## monoclinic In3YLa2Te6 (0 1 0) surface (No. 12), thickness t = 13.3 Å
BEEF-vdW results
theoretical smallest direct gap: 0.856 eV

## monoclinic GaIn2NaI4 (No. 10), neutral I_{Na}, 32-atom cell, chemical potentials of the pure elements
mBEEF results
remark: doubtful: it includes the strain energy of another functional's geometry
formation energy: 3.78 eV

## trigonal Ti4Si2CN (No. 164), Al_{Si}, on 1 of 8 sublattice sites
r2SCAN results
lattice constant a: 3.009 Å
lattice constant c: 12.90 Å
mean distance from the doped site to its 12 nearest neighbours: 2.868 Å
change in volume per atom: 0.749 %

## Cd2Zn3STe4 (R3m), (11-20) surface, 6.5 Å film
HSE06 results
theoretical smallest direct gap: 2.513 eV

## tetragonal CoCu2Sr2O2S2 (No. 139)
LDA results
net magnetic moment: 0.20 μB per atom

## Zn5S3Se2 (C2)
PBEsol results
lattice constant a: 12.21 Å
lattice constant b: 5.466 Å
lattice constant c: 8.639 Å
density: 4.728 g/cm³
mean distance to the nearest neighbour: 2.343 Å
β of the conventional cell: 135.0 °

## triclinic CoIrLa6 (No. 2)
PBEsol results
density of states within about 0.4 eV of the Fermi level: 1.151 states/eV per atom

## cubic V3TiN4 (No. 221)
PBEsol results
remark: doubtful: the cell and its end members may not have kept one structure
energy of mixing from TiN and VN in the Fm-3m structure: 3.723 meV/atom

## hexagonal Al2CuPtTi2 (No. 187)
HSE06 results
density of states within about 0.4 eV of the Fermi level: 0.562 states/eV per atom

## SrAg9Zn3 (P-1), neutral Ag vacancy (14-fold site), 26-atom cell
HSEsol results
density of states within about 0.4 eV of the Fermi level: 0.290 states/eV per atom

## hexagonal Li3Ba3SbBi2 (No. 189)
HSE06 results
theoretical band gap: 1.17 eV

## perovskite barium tin oxide
DD-RSH-CAM results
theoretical widest gap near the Fermi level: 3.833 eV
theoretical gap between filled and empty levels: 3.833 eV
measured: band gap = 3.1 eV (perovskite)

## SiGeC2 (Cm)
r2SCAN results
formation energy: -0.02 eV per atom

## tetragonal Cu2K2Si3C (No. 107)
PET-OMAD-S (machine-learned potential) results
volume: 32.4 Å³ per atom

## tetragonal Ru2CaAs2 (No. 139)
HSE12 results
density of states within about 0.2 eV of the Fermi level: 0.188 states/eV per atom

## Ba3FeTa2O9 (P-3m1)
MS0 results
density of states within about 0.4 eV of the Fermi level: 0.211 states/eV per atom
spin polarisation near the Fermi level: -99.98 %
largest spin moment on one atom: 3.765 μB